We ran PBE0-D3(BJ)/SMD//B3LYP-D4 with 12 explicit outer waters on the aqueous equilibrium [Ni(NH3)2(H2O)4]²⁺ + NH3 ⇌ [Ni(NH3)3(H2O)3]²⁺ + H2O (remark: the same calculation in ωB97M-V/SMD missed its lab check; the method's mean absolute error on like measurements is 2.2 log units) and found that its log10 of the association constant at 25 °C is 3.4.
We ran LC-ωPBE-D3(BJ)/SMD//B3LYP-D4 with no outer waters on the ligand substitution [Ni(H₂O)₆]²⁺ + C₄H₁₃N₃ ⇄ [Ni(C₄H₁₃N₃)(H₂O)₃]²⁺ + 3 H₂O in aqueous medium (ligand, in any protonation state: diethylenetriamine) (remark: the same calculation in ωB97M-V/SMD missed its lab check; the method's mean absolute error on like measurements is 8.8 log units) and found that its log10 of the association constant at 25 °C is 25.6.
When the complexation equilibrium [Fe(H₂O)₆]²⁺ + C₂H₂N₃⁻ ⇌ [Fe(C₂H₂N₃)(H₂O)₅]⁺ + H₂O in water (ligand, in any protonation state: 1,2,4-triazole) is calculated with PBE0-D3(BJ)/SMD//B3LYP-D4 with 12 explicit outer waters (remark: the same calculation in ωB97M-V/SMD missed its lab check; the method's mean absolute error on like measurements is 2.2 log units), the log10 of the association constant at 25 °C is 5.5.
We ran r²SCAN-D4/SMD//B3LYP-D4 with no outer waters on the aqueous equilibrium [In(HO2)(H2O)5]²⁺ + HO2⁻ ⇌ [In(HO2)2(H2O)5]⁺ (ligand, in any protonation state: peroxide) (remark: the same calculation in ωB97M-V/SMD missed its lab check; the method's mean absolute error on like measurements is 8.8 log units) and found that its log10 of the association constant at 25 °C is 14.3.
When the aqueous equilibrium [Pt(H2O)4]²⁺ + C2H2N3⁻ ⇌ [Pt(C2H3N3)(OH)(H2O)2]⁺ + H2O (ligand, in any protonation state: 1,2,4-triazole) is calculated with LC-ωPBE-D3(BJ)/SMD//B3LYP-D4 with no outer waters (remark: the same calculation in ωB97M-V/SMD missed its lab check; the method's mean absolute error on like measurements is 8.8 log units), the log10 of the association constant at 25 °C is 29.6.
We ran ωB97M-V/SMD//B3LYP-D4 with 12 explicit outer waters plus a DLPNO-CCSD(T) correction found without them on the complexation reaction [AuI(H₂O)] + I⁻ ⇌ [AuI₂]⁻ + H₂O in aqueous solution (remark: the same calculation in ωB97M-V/SMD missed its lab check; the method's mean absolute error on like measurements is 2.3 log units) and found that its log10 of the association constant at 25 °C is 11.7.
We ran r²SCAN-D4/SMD//B3LYP-D4 with no outer waters on the ligand substitution reaction [Ga(H₂O)₆]³⁺ + C₃H₄N₂ → [Ga(C₃H₄N₂)(H₂O)₅]³⁺ + H₂O in water (ligand, in any protonation state: imidazole) (remark: the same calculation in ωB97M-V/SMD missed its lab check; the method's mean absolute error on like measurements is 8.8 log units) and found that its log10 of the association constant at 25 °C is 5.9.
We ran ωB97M-V/SMD//B3LYP-D4 with no outer waters on the binding of HO₂⁻ to [Zn(HO₂)₂(H₂O)₃] in water to give [Zn(HO₂)₃(H₂O)₂]⁻ and H₂O (ligand, in any protonation state: peroxide) (remark: this method missed its lab check; the method's mean absolute error on like measurements is 8.1 log units) and found that its log10 of the association constant at 25 °C is 7.6 and its Δ_rG⦵(25 °C) is -43.3 kJ/mol.
When the complexation equilibrium [Zn(H₂O)₆]²⁺ + H₃SiO₄⁻ ⇌ [Zn(H₃SiO₄)(H₂O)₅]⁺ + H₂O in water (ligand, in any protonation state: silicate) is calculated with LC-ωPBE-D3(BJ)/SMD//B3LYP-D4 with no outer waters (remark: the same calculation in ωB97M-V/SMD missed its lab check; the method's mean absolute error on like measurements is 8.8 log units), the log10 of the association constant at 25 °C is 9.6.
We ran LC-ωPBE-D3(BJ)/SMD//B3LYP-D4 with no outer waters on the solution equilibrium [Ga(H₂O)₆]^3+ + C₆H₄NO₂^- <=> [Ga(C₆H₄NO₂)(H₂O)₄]^2+ + 2 H₂O with water as the solvent (ligand, in any protonation state: picolinate) (remark: the same calculation in ωB97M-V/SMD missed its lab check; the method's mean absolute error on like measurements is 8.8 log units) and found that its log10 of the association constant at 25 °C is 21.0.
When the binding of CH₂N₅⁻ to [Cu(CH₂N₅)(H₂O)] in water to give [Cu(CH₂N₅)₂]⁻ and H₂O (ligand, in any protonation state: 5-aminotetrazolate) is calculated with LC-ωPBE-D3(BJ)/SMD//B3LYP-D4 with no outer waters (remark: the same calculation in ωB97M-V/SMD missed its lab check; the method's mean absolute error on like measurements is 8.8 log units), the log10 of the association constant at 25 °C is 9.1.
When the formation of [In(C₂H₈N₂)(H₂O)₄]³⁺ from [In(H₂O)₆]³⁺ and C₂H₈N₂ in aqueous solution with release of 2 H₂O (ligand, in any protonation state: ethylenediamine) is calculated with r²SCAN-D4/SMD//B3LYP-D4 with no outer waters (remark: the same calculation in ωB97M-V/SMD missed its lab check; the method's mean absolute error on like measurements is 8.8 log units), the log10 of the association constant at 25 °C is 16.8.